{"formula": "the gas-phase reaction SnCl3(OAc) → SnCl3 + OAc", "xc": "PBE0-D3(BJ)", "shortest Sn-O distance to the leaving ligand in the reactant [Å]": 2.097, "longest Sn-O distance to the leaving ligand in the reactant [Å]": 2.253, "total Wiberg-Mayer bond order to the leaving ligand": 0.74, "Bader charge on the leaving ligand in the reactant [e]": -0.59, "electronic dissociation energy to unrelaxed fragments [kJ/mol]": 353}